Calculated properties

1. NbIr₈ (I4/mmm): GGA-PBEsol calculated band gap Eg 0.00 eV
2. MnFe₅Ni (I4mm): r2SCAN meta-GGA calculated band gap Eg 0.00 eV